Simulation summary

Compound; System; Method; Remark; Result
YF3(010); reaction Y* + F* + Al(CH3)3(g) → Y(CH3)* + AlF(CH3)2(g) at a top Y atom (originally bonded to 8 F), 1.66 nm² supercell; RPBE//r2SCAN+rVV10; not checked against measurements; reaction energy of ligand uptake 0.90 eV
reaction Ir(acac)(CO)2* → Ir(CO)2* + acac* on Ir(111) precovered with 2.5 acac per nm²; 1.61 nm² cell, acac: acetylacetonate; rev-vdW-DF2; DFT didn't follow the whole path; "iridium-oxygen distance in the activated complex (bond being broken) 2.12 Å; imaginary frequency of the transition state (magnitude, rigid slab) 76 cm-1; Q_ads^TS (Bader, net) -0.88 e; ΔZPE‡ (forward) -0.05 eV"
the gas-phase dissociative electron attachment e⁻ + TiCl4(CO) → TiCl3(CO) + Cl⁻; -; r2SCAN-D4//ωB97X-D3(BJ); not checked against measurements; thermochemical threshold Eth(0 K) -0.03 eV
P42/nmc ZrO2 with 12.5 cation% Ce layered plane by plane into adjacent cation planes normal to the polar phase's c-axis; no applied stress or strain, modeled with a Zr28Ce4O64 cell; r2SCAN+rVV10; not checked against measurements; "bulk modulus (Voigt–Reuss–Hill average) 188 GPa; Hill shear modulus, GH 73 GPa"